Relaxed structures from a DFT study of these cases:
- an O vacancy with added 2 H near the interface of SiO2 on Si(001) (model 3)
- an O vacancy near the interface of SiO2 on Si(001) (model 3)

They can include metastable forms and reference structures, such as a clean host or a free molecule. Learned potentials proposed many of the starting structures, and made any amorphous part.

A periodic cell (H8O68Si133, charge +2), relaxed in HSE06:
209
Lattice="10.8886 0 0 0 10.8886 0 0.5359 0.1607 30.0152" pbc="T T T"
O 2.832 8.189 0.178
O 8.324 2.714 0.267
Si 4.401 4.121 0.616
Si 1.677 7.102 0.626
Si 3.952 9.309 0.646
Si 1.312 1.268 0.722
Si 7.254 1.568 0.779
Si 9.445 3.78 0.837
Si 7.471 7.384 0.802
Si 9.158 9.111 0.761
Si 2.835 5.414 1.865
Si 2.841 0.02 1.992
Si 5.667 2.771 2.048
Si 8.334 5.517 1.99
Si 0.1 8.205 1.984
Si 5.59 8.206 1.969
Si 8.301 10.848 2.109
Si 0.056 2.609 2.169
Si 4.232 1.384 3.34
Si 1.495 4.08 3.325
Si 4.229 6.761 3.282
Si 6.977 4.16 3.402
Si 9.722 6.79 3.394
Si 1.46 9.561 3.366
Si 6.847 9.566 3.426
Si 9.635 1.27 3.523
Si 2.855 2.732 4.702
Si 0.167 5.424 4.745
Si 5.558 5.462 4.736
Si 2.853 8.144 4.652
Si 8.28 8.162 4.703
Si 5.532 0.038 4.778
Si 8.287 2.733 4.762
Si 0.141 10.844 4.825
Si 1.499 1.371 6.101
Si 6.914 1.387 6.12
Si 4.205 4.088 6.087
Si 9.676 4.069 6.104
Si 1.518 6.805 6.078
Si 6.927 6.817 6.094
Si 4.172 9.512 6.075
Si 9.625 9.492 6.121
Si 8.291 5.432 7.436
Si 11.011 8.135 7.441
Si 5.55 8.174 7.449
Si 2.829 10.875 7.449
Si 5.555 2.739 7.462
Si 11.016 2.706 7.473
Si 2.853 5.444 7.459
Si 8.275 10.888 7.463
Si 4.19 1.363 8.79
Si 9.637 1.35 8.838
Si 1.492 4.069 8.817
Si 6.933 4.084 8.818
Si 4.205 6.808 8.834
Si 9.658 6.776 8.799
Si 1.457 9.516 8.806
Si 6.899 9.538 8.822
Si 8.276 8.137 10.128
Si 2.854 2.707 10.174
Si 8.268 2.716 10.2
Si 5.579 5.437 10.18
Si 11.008 5.413 10.163
Si 2.816 8.172 10.18
Si 5.525 10.918 10.165
Si 10.994 10.861 10.185
Si 1.494 1.336 11.522
Si 4.228 4.064 11.541
Si 9.653 4.077 11.547
Si 1.473 6.764 11.528
Si 6.943 6.798 11.534
Si 9.605 9.48 11.508
Si 4.158 9.576 11.528
Si 6.858 1.378 11.558
Si 5.562 8.215 12.805
Si 8.19 10.821 12.824
Si 11.035 2.697 12.856
Si 2.889 5.435 12.882
Si 8.29 5.43 12.925
Si 10.929 8.069 12.857
Si 5.528 2.738 13.001
Si 2.803 10.892 12.961
Si 9.582 1.3 14.065
Si 1.537 4.054 14.216
Si 4.267 6.877 14.185
Si 1.387 9.415 14.176
Si 6.942 4.122 14.348
Si 9.6 6.783 14.346
Si 6.845 9.507 14.27
Si 4.154 1.364 14.391
Si 10.833 10.755 15.418
Si 8.368 2.648 15.535
Si 2.847 8.167 15.536
Si 11.045 5.364 15.572
Si 5.764 5.775 15.64
Si 2.98 2.928 15.741
Si 8.187 8.175 15.684
Si 5.532 10.864 15.704
O 1.051 0.847 16.139
Si 10.086 3.626 16.787
Si 4.286 4.519 16.777
Si 1.685 6.614 16.827
Si 7.219 1.138 16.906
Si 9.331 9.742 16.934
Si 4.017 9.563 17.003
Si 0.788 1.997 17.243
O 2.294 2.629 17.261
Si 6.881 7.064 17.352
O 2.976 5.555 17.537
O 8.166 10.796 17.551
H 3.089 10.46 17.744
O 5.013 4.007 18.134
O 6.694 1.964 18.222
H 9.726 4.007 18.163
O 1.093 7.227 18.207
O 9.965 8.983 18.241
H 2.722 5.211 18.409
O 11.134 1.23 18.552
Si 5.286 8.348 18.559
H 6.929 10.179 18.765
Si 6.319 3.392 18.88
O 7.582 4.407 18.868
O 9.616 6.413 18.906
Si 10.622 7.69 18.967
Si 8.062 5.951 19.146
O 6.164 9.806 19.273
Si 10.927 1.283 20.149
O 5.844 3.164 20.381
O 11.056 8.161 20.445
O 9.35 1.257 20.557
O 0.709 2.655 20.627
O 4.702 0.828 20.694
O 7.901 6.197 20.744
O 0.707 10.813 20.734
Si 5.706 10.489 20.798
Si 4.684 7.717 20.88
O 3.269 2.961 21.003
Si 4.732 2.373 21.236
O 3.176 7.206 21.155
O 1.695 5.011 21.281
O 4.956 9.232 21.444
Si 10.94 9.48 21.387
O 7.085 10.978 21.381
Si 1.802 3.397 21.545
O 9.353 9.752 21.597
Si 8.653 0.314 21.683
O 5.647 6.722 21.685
Si 7.073 6.09 22.144
Si 2.452 6.14 22.172
O 6.922 4.56 22.64
O 5.235 2.484 22.756
O 0.765 9.255 22.798
O 1.497 2.938 23.044
O 3.565 5.351 23.036
O 8.793 0.973 23.12
O 1.478 6.836 23.229
O 7.699 6.958 23.348
Si 6.185 3.49 23.621
H 1.883 3.369 23.815
Si 0.694 8.077 23.907
O 10.067 7.633 24.14
O 7.216 2.577 24.445
Si 8.104 1.229 24.561
Si 3.899 5.16 24.611
O 5.267 4.312 24.655
Si 8.617 7.214 24.677
O 7.189 10.828 24.936
O 2.665 4.301 25.231
O 4.08 6.597 25.292
O 1.346 8.568 25.273
O 8.736 5.834 25.519
O 9.32 1.462 25.579
O 8.035 8.417 25.597
O 5.499 8.803 25.718
H 2.784 10.582 25.789
Si 6.923 9.56 25.929
O 0.772 2.718 26.155
Si 4.568 7.661 26.416
Si 2.133 9.423 26.411
Si 2.048 3.613 26.579
Si 10.184 2.263 26.681
O 9.38 3.638 27.003
Si 9 5.219 27.003
O 3.267 8.413 27.016
O 3.189 2.683 27.228
O 5.397 4.131 27.412
O 6.946 10.176 27.429
O 5.396 6.812 27.523
O 1.086 9.945 27.527
O 1.655 4.792 27.594
O 10.227 6.052 27.679
O 5.37 1.427 27.757
O 7.643 5.422 27.842
O 10.401 1.206 27.893
Si 4.607 2.832 27.987
Si 6.058 5.448 28.106
Si 6.166 0.222 28.506
Si 0.601 5.536 28.566
Si 11.05 10.763 28.577
O 9.939 9.756 29.202
O 1.404 6.719 29.312
O 5.13 10.175 29.327
H 7.714 7.305 29.388
O 7.226 0.93 29.488
O 4.395 3.153 29.561
O 10.903 4.466 29.614
O 5.78 5.36 29.705
H 2.398 2.369 29.76
O 1.014 0.316 29.87

A periodic cell (H8O68Si133, charge +1, net moment 1 μB), relaxed in HSE06:
209
Lattice="10.8886 0 0 0 10.8886 0 0.5359 0.1607 30.0152" pbc="T T T"
O 2.831 8.183 0.18
O 8.326 2.707 0.269
Si 4.4 4.117 0.626
Si 1.674 7.096 0.626
Si 3.951 9.303 0.646
Si 1.309 1.266 0.729
Si 7.253 1.564 0.78
Si 9.447 3.775 0.836
Si 7.471 7.378 0.798
Si 9.156 9.107 0.756
Si 2.832 5.408 1.868
Si 2.84 0.014 1.992
Si 8.335 5.511 1.986
Si 0.098 8.2 1.982
Si 5.59 8.198 1.966
Si 5.669 2.766 2.052
Si 8.3 10.841 2.107
Si 0.057 2.608 2.174
Si 4.233 1.375 3.339
Si 1.496 4.074 3.33
Si 4.23 6.753 3.281
Si 6.982 4.152 3.401
Si 9.723 6.782 3.391
Si 1.461 9.552 3.364
Si 6.848 9.557 3.424
Si 9.637 1.261 3.521
Si 2.854 8.135 4.649
Si 2.856 2.722 4.701
Si 0.166 5.416 4.745
Si 5.561 5.451 4.732
Si 8.28 8.152 4.701
Si 5.532 0.028 4.776
Si 8.29 2.723 4.76
Si 0.143 10.834 4.822
Si 1.501 1.358 6.099
Si 6.917 1.376 6.117
Si 4.209 4.076 6.083
Si 9.677 4.057 6.101
Si 1.521 6.795 6.075
Si 6.928 6.804 6.091
Si 4.173 9.499 6.072
Si 9.629 9.48 6.117
Si 8.292 5.417 7.433
Si 11.013 8.123 7.438
Si 5.551 8.158 7.444
Si 2.83 10.861 7.447
Si 5.557 2.725 7.459
Si 11.017 2.692 7.469
Si 2.858 5.434 7.453
Si 8.278 10.876 7.457
Si 4.194 1.345 8.785
Si 9.64 1.335 8.835
Si 1.498 4.056 8.805
Si 6.935 4.068 8.815
Si 4.208 6.792 8.834
Si 9.66 6.761 8.794
Si 1.46 9.499 8.805
Si 6.903 9.52 8.81
Si 8.276 8.121 10.119
Si 2.857 2.695 10.162
Si 8.269 2.698 10.196
Si 5.582 5.42 10.18
Si 11.016 5.398 10.151
Si 2.817 8.155 10.181
Si 10.997 10.844 10.182
Si 5.53 10.892 10.154
Si 1.503 1.321 11.509
Si 6.86 1.348 11.546
Si 4.229 4.042 11.536
Si 9.663 4.062 11.531
Si 1.474 6.743 11.526
Si 6.946 6.785 11.53
Si 9.605 9.459 11.501
Si 4.168 9.555 11.524
Si 11.036 2.675 12.838
Si 5.558 8.188 12.812
Si 8.189 10.793 12.821
Si 2.895 5.418 12.879
Si 8.306 5.418 12.906
Si 10.928 8.052 12.852
Si 2.818 10.886 12.947
Si 5.526 2.699 12.983
Si 9.591 1.273 14.05
Si 1.407 9.404 14.144
Si 1.536 4.028 14.197
Si 4.266 6.85 14.201
Si 6.953 4.087 14.29
Si 6.84 9.486 14.273
Si 4.164 1.337 14.406
Si 9.597 6.772 14.351
Si 10.843 10.718 15.392
Si 8.363 2.632 15.494
Si 2.842 8.175 15.529
Si 11.055 5.339 15.554
Si 5.784 5.689 15.598
Si 2.963 2.907 15.74
Si 8.155 8.141 15.698
Si 5.534 10.827 15.732
O 1.024 0.809 16.161
Si 10.072 3.61 16.754
Si 4.276 4.492 16.769
Si 1.696 6.592 16.807
Si 7.235 1.13 16.89
Si 9.335 9.717 16.896
Si 4.054 9.494 17.046
Si 0.765 1.981 17.245
O 2.275 2.596 17.245
Si 6.84 6.984 17.328
O 3.031 5.591 17.474
O 8.257 10.846 17.482
H 3.121 10.393 17.776
O 5.03 3.98 18.11
H 9.681 4.005 18.116
H 3.55 6.213 18.081
O 6.737 1.972 18.201
O 1.087 7.215 18.177
O 9.977 8.974 18.206
Si 5.029 7.921 18.482
O 11.099 1.263 18.573
Si 6.318 3.371 18.886
O 7.581 4.389 18.923
O 9.606 6.409 18.887
Si 10.62 7.678 18.94
H 6.939 10.334 18.901
Si 8.053 5.945 19.136
O 6.089 10.059 19.269
Si 10.875 1.302 20.168
O 5.818 3.119 20.376
O 11.033 8.164 20.422
O 9.295 1.262 20.569
O 0.656 2.667 20.67
O 7.895 6.235 20.731
O 0.652 10.824 20.735
O 4.609 0.837 20.833
Si 5.671 10.526 20.784
Si 4.688 7.721 20.886
O 3.236 3.023 21.006
O 3.175 7.215 21.207
Si 4.681 2.394 21.263
O 1.625 5.034 21.37
O 4.948 9.234 21.426
Si 10.886 9.48 21.364
O 7.015 0.133 21.5
Si 1.766 3.417 21.564
O 9.295 9.743 21.566
Si 8.597 0.31 21.694
O 5.642 6.73 21.727
Si 7.08 6.115 22.134
Si 2.446 6.153 22.207
O 6.957 4.58 22.633
O 5.182 2.577 22.782
O 0.705 9.255 22.78
O 8.833 0.942 23.142
O 1.496 2.914 23.064
O 3.561 5.343 23.059
O 1.511 6.868 23.293
O 7.728 6.971 23.344
Si 6.196 3.529 23.614
H 1.915 3.341 23.817
Si 0.696 8.109 23.916
O 10.087 7.633 24.203
O 7.219 2.58 24.415
Si 8.103 1.232 24.551
Si 3.919 5.165 24.621
O 5.322 4.376 24.676
Si 8.62 7.22 24.682
O 7.178 10.841 24.949
O 2.708 4.277 25.255
O 4.056 6.604 25.314
O 1.353 8.663 25.26
O 8.718 5.84 25.534
O 9.3 1.473 25.597
O 8.026 8.422 25.603
O 5.49 8.809 25.731
H 2.823 10.633 25.849
Si 6.917 9.566 25.927
O 0.766 2.721 26.159
Si 4.556 7.67 26.424
Si 2.146 9.464 26.422
Si 2.048 3.609 26.582
Si 10.177 2.27 26.685
O 9.38 3.648 27.017
Si 8.986 5.224 27.011
O 3.26 8.429 27.027
O 3.164 2.672 27.268
O 5.371 4.132 27.426
O 6.943 10.175 27.434
O 5.383 6.818 27.535
O 1.096 9.968 27.547
O 1.643 4.799 27.584
O 10.209 6.058 27.699
O 5.363 1.427 27.764
O 10.397 1.218 27.903
O 7.626 5.413 27.852
Si 4.593 2.827 28.002
Si 6.04 5.449 28.111
Si 6.162 0.22 28.506
Si 0.593 5.535 28.564
Si 11.043 10.774 28.585
O 9.932 9.756 29.199
O 1.4 6.714 29.314
O 5.126 10.173 29.329
H 7.713 7.298 29.384
O 7.221 0.928 29.49
O 4.396 3.14 29.58
O 10.908 4.457 29.614
O 5.769 5.36 29.713
H 2.394 2.357 29.757
O 0.988 0.32 29.894

A periodic cell (H8O68Si133), relaxed in HSE06:
209
Lattice="10.8886 0 0 0 10.8886 0 0.5359 0.1607 30.0152" pbc="T T T"
O 2.833 8.172 0.191
O 8.324 2.695 0.283
Si 1.685 7.075 0.636
Si 1.297 1.261 0.727
Si 4.421 4.084 0.661
Si 3.95 9.296 0.655
Si 7.262 1.545 0.801
Si 7.472 7.364 0.806
Si 9.164 9.082 0.773
Si 9.441 3.755 0.872
Si 2.846 5.395 1.876
Si 2.835 0.012 1.989
Si 8.333 5.503 2
Si 0.109 8.183 1.99
Si 5.593 8.195 1.97
Si 5.684 2.745 2.082
Si 8.316 10.828 2.117
Si 0.056 2.589 2.195
Si 4.228 1.37 3.347
Si 1.499 4.071 3.333
Si 4.234 6.753 3.286
Si 6.985 4.152 3.419
Si 9.724 6.779 3.398
Si 1.462 9.552 3.365
Si 6.851 9.557 3.426
Si 9.637 1.253 3.541
Si 2.859 8.144 4.649
Si 2.862 2.729 4.705
Si 0.174 5.421 4.746
Si 5.565 5.461 4.74
Si 8.287 8.16 4.702
Si 5.537 0.033 4.776
Si 8.297 2.729 4.771
Si 0.152 10.835 4.831
Si 1.505 1.372 6.098
Si 6.915 1.39 6.117
Si 4.209 4.091 6.085
Si 9.684 4.072 6.103
Si 1.523 6.809 6.072
Si 6.933 6.821 6.09
Si 4.176 9.514 6.068
Si 9.631 9.491 6.12
Si 8.301 5.441 7.427
Si 11.019 8.14 7.437
Si 5.559 8.187 7.436
Si 2.84 10.883 7.441
Si 0.139 2.715 7.465
Si 5.563 2.748 7.456
Si 2.862 5.457 7.45
Si 8.285 10.899 7.452
Si 4.195 1.377 8.778
Si 9.646 1.366 8.824
Si 1.499 4.087 8.802
Si 6.941 4.1 8.805
Si 4.214 6.829 8.817
Si 9.662 6.788 8.79
Si 1.467 9.527 8.792
Si 6.903 9.555 8.803
Si 11.018 5.431 10.148
Si 8.278 8.16 10.105
Si 5.538 10.938 10.146
Si 2.865 2.734 10.155
Si 8.282 2.739 10.181
Si 5.591 5.468 10.157
Si 2.83 8.193 10.166
Si 11.01 10.882 10.162
Si 1.504 1.364 11.496
Si 6.864 1.411 11.53
Si 4.234 4.108 11.509
Si 9.662 4.101 11.532
Si 1.484 6.786 11.506
Si 6.948 6.829 11.517
Si 9.611 9.508 11.469
Si 4.174 9.602 11.508
Si 11.045 2.718 12.835
Si 10.936 8.106 12.811
Si 5.562 8.237 12.795
Si 8.204 10.855 12.783
Si 2.896 5.464 12.864
Si 8.307 5.472 12.9
Si 2.834 10.943 12.928
Si 5.55 2.802 12.952
Si 9.581 1.33 14.041
Si 1.403 9.46 14.102
Si 1.546 4.069 14.191
Si 4.256 6.909 14.179
Si 6.873 9.544 14.224
Si 4.185 1.451 14.338
Si 6.95 4.182 14.316
Si 9.634 6.817 14.312
Si 10.853 10.771 15.366
Si 8.369 2.705 15.495
Si 11.09 5.411 15.539
Si 2.787 8.199 15.485
Si 5.739 5.777 15.621
Si 8.22 8.209 15.633
Si 5.579 10.957 15.61
Si 3.02 2.998 15.729
O 1.022 0.9 16.091
Si 10.095 3.683 16.745
Si 4.188 4.657 16.837
Si 3.991 9.7 16.783
Si 7.25 1.192 16.888
Si 1.758 6.584 16.856
Si 9.364 9.779 16.881
Si 0.797 2.037 17.22
O 2.314 2.625 17.214
Si 6.85 7.154 17.238
O 2.991 5.646 17.396
O 8.319 10.941 17.401
H 3.084 10.62 17.519
O 4.992 4.051 18.116
H 9.676 4.101 18.095
O 6.729 2.048 18.177
O 0.987 7.188 18.154
O 9.957 9.019 18.207
Si 5.278 8.563 18.291
O 11.184 1.264 18.547
Si 6.292 3.45 18.852
O 7.532 4.501 18.88
Si 10.573 7.707 18.94
O 9.474 6.508 19.028
Si 7.899 6.074 19.145
H 4.536 7.642 19.193
O 5.949 9.78 19.194
Si 10.936 1.277 20.138
O 5.839 3.174 20.359
O 11.075 8.17 20.405
O 9.356 1.228 20.526
Si 5.667 10.424 20.646
O 4.695 0.825 20.669
O 0.693 2.644 20.668
O 7.515 6.351 20.714
O 0.716 10.812 20.74
O 3.272 2.965 21.04
Si 4.742 2.353 21.201
O 7.067 10.914 21.257
O 1.641 4.995 21.399
Si 10.95 9.464 21.363
O 4.951 9.289 21.522
Si 8.605 0.261 21.597
Si 1.802 3.373 21.573
O 3.17 7.265 21.554
O 9.367 9.725 21.594
Si 2.363 6.092 22.334
Si 7.053 6.17 22.263
Si 4.446 7.985 22.294
O 5.631 6.9 22.403
O 5.263 2.494 22.728
O 6.952 4.602 22.688
O 0.781 9.184 22.769
O 8.715 0.907 23.063
O 1.505 2.866 23.072
O 3.476 5.264 23.175
O 8.038 6.917 23.312
O 1.353 6.728 23.419
Si 6.206 3.482 23.601
H 4.016 8.406 23.624
H 1.943 3.268 23.826
Si 0.753 8.119 23.978
O 7.222 2.546 24.435
Si 8.082 1.18 24.511
O 10.162 7.825 24.49
O 5.303 4.264 24.691
Si 3.915 5.07 24.706
Si 8.71 7.22 24.748
O 7.171 10.786 24.957
O 1.578 8.728 25.204
O 2.716 4.173 25.332
O 4.079 6.487 25.443
O 9.317 1.417 25.526
O 8.795 5.813 25.56
O 7.953 8.342 25.648
O 5.454 8.78 25.793
Si 6.894 9.527 25.952
H 2.973 10.642 26.066
O 0.774 2.628 26.193
Si 4.567 7.61 26.502
Si 2.232 9.45 26.49
Si 2.04 3.518 26.644
Si 10.161 2.193 26.655
O 9.387 3.581 27.003
Si 9.01 5.162 27.024
O 3.269 8.352 27.124
O 3.153 2.59 27.35
O 5.332 4.121 27.458
O 1.089 9.908 27.546
O 6.95 10.154 27.452
O 1.637 4.72 27.632
O 5.434 6.803 27.614
O 10.215 5.994 27.744
O 5.397 1.419 27.779
O 10.341 1.133 27.873
O 7.638 5.333 27.85
Si 4.595 2.794 28.042
Si 6.062 5.407 28.145
Si 6.174 0.201 28.523
Si 0.605 5.486 28.602
Si 11.037 10.728 28.575
O 9.944 9.71 29.212
O 1.417 6.678 29.326
O 5.121 10.164 29.334
H 7.723 7.282 29.389
O 7.229 0.898 29.518
O 4.419 3.098 29.623
O 10.927 4.425 29.667
O 5.816 5.306 29.749
H 2.38 2.376 29.777
O 0.989 0.326 29.862
